Within PET-OMAD-S (machine-learned potential), Ga3InAsSb2P (space group Pm) (remark: without LO-TO splitting) is found to have a highest-frequency Γ mode without LO–TO splitting of 333 cm⁻¹.
MgSrS₂O₈ (space group R3̄) (+3% equibiaxial strain in (0001)) was studied in MACE-MPA-0 (machine-learned potential) (remark: without LO-TO splitting), where its highest-frequency Γ mode without LO–TO splitting equals 1102 cm⁻¹.
Al₂GaScN₄ (space group P4mm) was studied in DFT-r2SCAN (remark: without LO-TO splitting), where its highest-frequency Γ mode without LO–TO splitting equals 775 cm⁻¹.
Within DFT-PBEsol, Al₃PAsSb (space group Cm) (pressurized to 0.5 GPa) (remark: without LO-TO splitting) is found to have a highest-frequency Γ mode without LO–TO splitting of 417 cm⁻¹.
Within DFT-r2SCAN, CdZn3O4 (space group R3m) (at 3 GPa) (remark: without LO-TO splitting) is found to have a highest-frequency Γ mode without LO–TO splitting of 597 cm⁻¹.
Pt₂TaSSe₅ (space group P3m1) was studied in rVV10 (remark: without LO-TO splitting), where its highest-frequency Γ mode without LO–TO splitting equals 301 cm⁻¹.
Al₂GaInSb₄ (space group P4̄m2) was studied in DFT-PBEsol (remark: without LO-TO splitting), where its highest-frequency Γ mode without LO–TO splitting equals 323 cm⁻¹.
WNb₂Si₆ (space group C222) was studied in DFT-PBEsol (remark: without LO-TO splitting), where its highest-frequency Γ mode without LO–TO splitting equals 421 cm⁻¹.